DFT results

HSE06 hybrid DFT run on Si dangling bond with three C neighbors and an added H atom near the 4H-SiC(1-100)/SiO2 interface, d = 0.3 Å into 4H-SiC from interface 1 (remark: one site in one model; shallow levels aren't counted; a lower structure may be missing) finished: stable charge across the gap of 4H-SiC = 0.00 e